DFT results

compound & system & theory & remark & result \\
\hline
pristine (100) facet of Cu & ordered monolayer of the phosphonic acid C6H7O3P (R-PO(OH)2 → RPO3H* + ½ H2, R = phenyl), 3.94 molecules per square nanometre, with 2 in the computational cell & rev-vdW-DF2 & this kind of calculation missed its lab check; such changes were mostly too negative & coating-induced work function change -1.77 eV \\
one Mn adatom on free-standing monolayer h-BN with a four-atom hole (one N and its three neighbours) whose 6 rim atoms each carry one H & adsorbed state, 74-atom supercell of the sheet & r2SCAN+rVV10 & - & HOMO level, with the atom-side vacuum level as zero -4.60 eV; bottom empty electronic level, measured from the vacuum level on the side where the atom sits -2.87 eV \\
gas-phase dissociative ionization e⁻ + HfMeF → HfMe⁺ + F + 2 e⁻ & - & B2GP-PLYP-D3(BJ)//ωB97X-D3(BJ) & not checked against measurements; the spin-orbit correction may lower a closed shell slightly too much & reaction threshold energy from thermochemistry at 0 K 13.22 eV \\
2H-WSe$_2$ & substitutional germanium impurity at the selenium site & DD-RSH-CAM & - & ε(0/−1) − E$_v$ 0.50 eV; E$_c$ − ε(0/−1) 1.01 eV; ε(−1/−2) − E$_v$ 1.11 eV; E$_c$ − ε(−1/−2) 0.40 eV \\
amorphous MoO3 with 4.1 OH per nm² (a model of molybdenum's native oxide) & MoO2Cl2 adsorbed on a full inhibitor layer of acetylacetone (enol) (bound by Hacac + OH* → C5H7O2* + H2O; 4.1 per nm²), less one molecule per cell,, 1.46 nm² cell & HSE06-D3(BJ)//r2SCAN+rVV10 & not checked against measurements; it binds more strongly between the inhibitors; one patch of a glass that a learned potential made; the inhibitor has turned some surface atoms into loose molecules, and may etch & adsorption energy of the intact molecule, negative when bound -0.73 eV \\
clean Si(001)-2×1 having a lone germanium atom in the subsurface position just under the site & reaction PH3(g) → PH2* + H* (dissociative adsorption) at the two atoms of one dimer (bare Si and bare Si), A = 2.36 nm² per surface cell & HSE06-D3(BJ)//r2SCAN+rVV10 & not checked against measurements & ΔE$_{ads}$ before reaction (negative if bound) -1.44 eV; energy change on going from the separated reactants to the product -2.44 eV \\
β-Si$_3$N$_4$ & substitutional magnesium impurity at the silicon site adjacent to a substitutional carbon impurity at the silicon site, charge -2, C1 symmetry, atom: the defect's C, with 3 N as neighbours & r²SCAN & further local modes may be missing & Einstein frequency along the stiffest axis (all other atoms fixed) 1184 cm-1; second-highest vibrational wavenumber from the single-atom partial Hessian (all other atoms frozen) 1008 cm-1; lowest principal Einstein frequency of the atom with the rest of the lattice held fixed 582 cm-1 \\
cubic CaF$_2$ & substitutional sulfur impurity at the fluorine site & HSE & a further charge may be stable; the carriers may be the host's own; a charge may not be stable; not checked against measurements & q$_{max}$ (stable charge states) 5 e \\
hydroxylated α-Al$_2$O$_3$(0001) termination with 15.3 μ-OH/nm² & F atom (in F4HMoO; bonded to Mo; accepting an H bond from O; one of 3 alike) of the adsorbed product of the step O-MoF5* + H2O → O-MoF4(OH)* + HF (earlier: MoF6 binds at O-H and loses F as HF), adsorption density 0.73 nm⁻² & HSE06 ΔSCF on r2SCAN+rVV10 geometries & not checked against measurements; the product may have lower forms; less sure, as electrons probably drifted into a level that the hole pulls down & F 1s XPS chemical shift referenced to the F atom bonded to Mo in the free MoF$_6$ molecule -3.67 eV \\
breaking of the Si-O bond in a cluster model of SiO$_2$, Si(OH)F$_2$-OSiH$_3$, on reaction with HF$_2$⁻ in the aqueous phase & 3 extra explicit H2O, [etchant] = 1 M, associative pathway & ωB97M-V/SMD//B3LYP-D4 & this method missed its lab check & complexation free energy at 25 °C (reactant complex minus separated reactants) 14.7 kJ/mol; G(TS1) − G(separated reactants) for Si–F formation at 25 °C 26.0 kJ/mol; Gibbs energy change from the separated reactants to the first intermediate (adduct) at 25 °C -6.5 kJ/mol; G(TS2) − G(separated reactants) for the Si–F bond-forming and H-transfer step at 25 °C 24.8 kJ/mol; Gibbs free energy of the second intermediate (adduct) relative to the separated reactants at 25 °C 9.3 kJ/mol; relative Gibbs energy of intermediate 3 (adduct, 25 °C, separated reactants = 0) -5.4 kJ/mol \\
Bi_2 on single-layer MoS$_2$ & lowest-energy isomer identified, without surface reaction & rev-vdW-DF2 & the same calculation in r2SCAN+rVV10 missed its lab check & energy released per atom when isolated adatoms aggregate into the cluster (positive if exothermic) 1.28 eV; energy to remove one atom from the cluster as an isolated adatom 2.57 eV; E$_b$/n relative to isolated gas-phase atoms (positive = bound) 1.70 eV \\
amorphous In-Ga-Zn oxide (In:Ga:Zn = 1:3:2) & O atom (bonded to 2 In and 2 Ga; 2.46 Å from the defect) at an O vacancy holding one H (charge -1; as H on metal; the missing O was bonded to 1 In, 1 Ga and 2 Zn; nearest metals Zn at 1.4 Å, Ga at 1.6 Å, Zn at 2.3 Å, In at 2.4 Å and Ga at 3.4 Å) & LAK on r2SCAN geometries & such values missed their lab check; a learned potential made the glass; it may ionize in a larger cell; metals trap two of the electrons, and in HSE06 such forms are almost never as stable as charge +1 & ¹⁷O NMR quadrupolar coupling parameter C_Q 2.33 MHz \\
CCHCHCHCCC adsorbed on Al/Co-terminated CoAl(110) & - & r2SCAN+rVV10//rev-vdW-DF2 & the same calculation in rev-vdW-DF2 missed its lab check; the slab's lower magnetic state isn't used & reaction energy of formation from gaseous CH$_4$ and gaseous H$_2$ 9.75 eV \\
Ga,Sc-codoped polar orthorhombic (Pca2_1) ZrO$_2$ with Ga on 3.12% and Sc on 3.12% of the cation sites and compensating vacancies on 1.56% of the O sites & 0 GPa, one Zr$_{30}$GaScO$_{63}$ quasirandom supercell, spatially uniform +P to −P switching, cross-plane oxygen motion through Pbcm & GGA-PBEsol & the same calculation in r2SCAN+rVV10 missed its lab check; real films switch at far lower fields & homogeneous-switching coercive field from the path's steepest slope, forward 13.8 MV/cm; backward-switching intrinsic E$_c$, from the steepest gradient of the energy–polarization path 13.7 MV/cm \\
gaseous SiH(CH3)3 & 10 Pa mixed with 100 Pa of N$_2$ & unimolecular rate theory on r2SCAN-D4//PBE0-D3(BJ) & the same calculation in ωB97M-V missed its lab check on main-group rates & log10 of the total rate of unimolecular breakdown in one step, in s⁻¹, at 100 °C -28.3; log10 of the total rate of unimolecular breakdown in one step, in s⁻¹, at 200 °C -19.3; log10 of the total rate of unimolecular breakdown in one step, in s⁻¹, at 300 °C -13.0; log10 of the total rate of unimolecular breakdown in one step, in s⁻¹, at 400 °C -8.4; temperature at which the total single-step unimolecular decomposition rate constant reaches 0.01 s⁻¹ 610 °C \\
Si–O bond breaking mediated by two HF in the SiO$_2$ model compound Si(OH)$_2$F-OSi(OH)$_3$ in water & extra explicit H2O: 3, etchant: 1 mol/L, preassociated, mechanism: associative & PBE0-D3(BJ)/SMD//B3LYP-D4 & this method missed its lab check; in ωB97M-V/SMD it lies below a neighboring minimum, so is no barrier from that side & G$_{rel}$ of the 3rd TS (Si-O bond-breaking step, T = 25 °C, zero at isolated reactants) 41.3 kJ/mol \\